* RbCd(CO₃)F (P6̄m2): r2SCAN E(VB) − E(VB−1) 1.17 eV
* Y₃Sc₂S₇ (C2/m): r2SCAN elastic constant C11 137 GPa, elastic constant C12 54.7 GPa, elastic constant C13 61.5 GPa, elastic constant C22 172 GPa, elastic constant C23 49.6 GPa, elastic constant C33 138 GPa
* Mg2Rh2In3 (C2/m): r2SCAN cell volume per atom 19.6 Å³ per atom
* BiCd₄O(BO₃)₃ (Cm): HSE06 theoretical band gap Eg 3.55 eV
* Ca₃LaTi₄O₁₂ (Pm): r2SCAN+U Ca-3d N(EF) per eV per Ca atom 0.013, La-5d N(EF) per eV per La atom 0.025, La-4f N(EF) per eV per La atom 0.033, Ti-3d N(EF) per eV per Ti atom 0.67, O-2p N(EF) per eV per O atom 0.020
* Sc₄Rh₇Ge₆ (Im3̄m): r2SCAN σ_abs/V for a small spherical nanoparticle in water at λ = 400–700 nm 11 μm²/μm³, σ_abs/V for a small spherical nanoparticle in water at λ = 700–1350 nm 3.1 μm²/μm³
* Rh5Pt3 (P4/mmm): r2SCAN theoretical band-gap energy (incl. SOC) 0.00 eV
* CaPt₃Al₅ (Pnma): r2SCAN cell volume per atom 17.2 Å³ per atom
* Sc₅Ru₄Ge (P4/mmm): r2SCAN K0 138 GPa
* Ba₆AuAs₂P (P2₁/c): r2SCAN+rVV10 formation energy -1.06 eV per atom
* Sc₅Ge₃C (P6₃/mcm): r2SCAN magnetic moment per atom 0.03 Bohr magnetons per atom
* EuGe3I8 (P3m1), 151Eu Mössbauer spectrum: r2SCAN+rVV10 Eu isomer shift δ (vs. EuF₃) -12.2 mm/s, Eu quadrupole coupling constant -5.09 mm/s, zz component of the Eu electric-field-gradient tensor in its principal axis system -4.05 ×10²¹ V/m², Eu-site field-gradient asymmetry parameter 0.00
* Ca₂IrAgN (P4/mmm): r2SCAN Re(ε) at 633 nm -4.5, absorptive part ε2 of the complex permittivity for 633 nm light 12
* K4Mn3F12 (I41/amd): r2SCAN+U energy offset ΔE to the next same-spin valence band 0.20 eV
* CuCoS₄ (P2/m): r2SCAN ⟨q_Bader⟩(Cu) 0.67 e, ⟨q_Bader⟩(Co) 0.77 e, ⟨q_Bader⟩(S) -0.36 e
* Zn₂In₂Se₅ (R3m): r2SCAN+rVV10 energy above the convex hull 72 meV/atom, cohesive energy of the solid 3.15 eV per atom, density 5.55 g/cc